Calculated properties

Task: estimate the HSE result for IrCo4 (space group I4/mmm) (remark: doubtful: it includes the strain energy of another functional's geometry).
Answer: formation energy 0.0 eV/atom

Q: What does WC give for powellite (calcium molybdate) (remark: doubtful: it includes the strain energy of another functional's geometry)?
A: The formation energy is -2.6 eV/atom.
In the lab, it shows a formation enthalpy of -1546 kJ/mol, or -2.6705 eV/atom (tetragonal, 298 K).

Q: What does r²SCAN give for Zn3PtSc3Si2 (space group P-62m, No. 189)?
A: The formation energy is -0.8 eV/atom.

Q: What does PBEsol+D3(BJ) give for a sheet of GaIn5TeSe5 (space group Cm, No. 8) (1 layer) (remark: doubtful: it includes the strain energy of another functional's geometry)?
A: The formation energy is -0.3 eV/atom.

Q: What does LDA give for InTlW2O2Br8 (space group P-1, No. 2) (remark: doubtful: it includes the strain energy of another functional's geometry)?
A: The formation energy is -1.3 eV/atom.

Q: What does LDA give for Co2TiSc (space group P4/mmm, No. 123) (remark: doubtful: it includes the strain energy of another functional's geometry)?
A: The formation energy is -0.4 eV/atom.

Q: What does GGA-PBEsol give for Pt3Pd2Te (space group C2/m, No. 12)?
A: The formation energy is -0.1 eV/atom.

Task: estimate the HSE result for WV3Zr2 (space group R-3m, No. 166).
Answer: formation energy 0.0 eV/atom

Task: estimate the SevenNet-l3i5 (machine-learned potential) result for VAg3Se4 (space group P-43m, No. 215).
Answer: formation energy -0.4 eV/atom

Q: What does GGA-PBEsol give for Cu5Pt7 (space group P4mm, No. 99)?
A: The formation energy is -0.1 eV/atom.

Q: What does GGA-PBEsol give for Ni5Fe3 (space group Cmmm, No. 65)?
A: The formation energy is -0.1 eV/atom.

Q: What does optB88-vdW give for ReMo2S4Se2 (space group Cm, No. 8) (remark: doubtful: it includes the strain energy of another functional's geometry)?
A: The formation energy is -0.7 eV/atom.

Q: What does HSE give for Ag3SiTe4 (space group I-42m, No. 121) (remark: doubtful: it includes the strain energy of another functional's geometry)?
A: The formation energy is -0.1 eV/atom.

Task: estimate the r²SCAN result for AlFe2LaO6 (space group Imm2, No. 44).
Answer: formation energy -2.4 eV/atom

Task: estimate the r2SCAN+rVV10 result for In5P3Sb2 (space group Imm2, No. 44) (remark: doubtful: it includes the strain energy of another functional's geometry).
Answer: formation energy -0.3 eV/atom

Task: estimate the PET-OMat-S (machine-learned potential) result for NiCoFe2Sn4Zr4 (space group P4, No. 75).
Answer: formation energy -0.4 eV/atom

Task: estimate the TPSS result for InIr2Ti (space group I4/mmm, No. 139) (remark: doubtful: it includes the strain energy of another functional's geometry).
Answer: formation energy -0.6 eV/atom

Task: estimate the GGA-PBEsol result for Cu2La (space group I41/amd, No. 141).
Answer: formation energy -0.1 eV/atom

Q: What does HSE give for Ni2TiHf (space group P21/m, No. 11) (remark: doubtful: it includes the strain energy of another functional's geometry)?
A: The formation energy is -0.4 eV/atom.

Task: estimate the PBEsol+D3(BJ) result for Cs3ClBr2 (space group P-3m1) (remark: doubtful: it includes the strain energy of another functional's geometry).
Answer: formation energy -2.2 eV/atom

Task: estimate the HSE result for CdCu2SiSe2Te2 (space group Fmm2, No. 42).
Answer: formation energy -0.4 eV/atom

Task: estimate the OFR2 result for Os3CoV4 (space group Im-3m, No. 229) (remark: doubtful: it includes the strain energy of another functional's geometry).
Answer: formation energy -0.3 eV/atom

Q: What does r2SCAN+rVV10 give for AgPdCa4 (space group P4/mcc, No. 124) (remark: doubtful: it includes the strain energy of another functional's geometry)?
A: The formation energy is -0.3 eV/atom.

Task: estimate the PET-OMAD-S (machine-learned potential) result for Pb4SSe3 (space group P21/m, No. 11).
Answer: formation energy -0.5 eV/atom

Task: estimate the r2SCAN+D3(BJ) result for Mo2SeTe3 (space group Pm, No. 6).
Answer: formation energy -0.4 eV/atom

Task: estimate the r2SCAN+D3(BJ) result for Ge2PtSe2Te2 (space group C2/m).
Answer: formation energy -0.3 eV/atom

Task: estimate the HSE result for Ba2CrO3F (space group P4/nmm).
Answer: formation energy -2.9 eV/atom

Q: What does PET-MAD-S 1.6 (machine-learned potential) give for Cd4Mg4S4Te3Se (space group I4/mmm, No. 139)?
A: The formation energy is -0.9 eV/atom.

Q: What does PET-OMAD-S (machine-learned potential) give for Zr8SeS3 (space group Imm2, No. 44)?
A: The formation energy is -1.1 eV/atom.

Q: What does rev-vdW-DF2 give for Ti2Zr2Hf3N7 (space group C2/m, No. 12) (remark: doubtful: it includes the strain energy of another functional's geometry)?
A: The formation energy is -2.0 eV/atom.

Task: estimate the BLYP result for GaIn3P2Sb2 (space group P3m1, No. 156) (remark: doubtful: it includes the strain energy of another functional's geometry).
Answer: formation energy -0.2 eV/atom

Task: estimate the PET-OMat-S+D3(BJ) (machine-learned potential) result for SnHf2S5Se (space group Cm, No. 8).
Answer: formation energy -1.2 eV/atom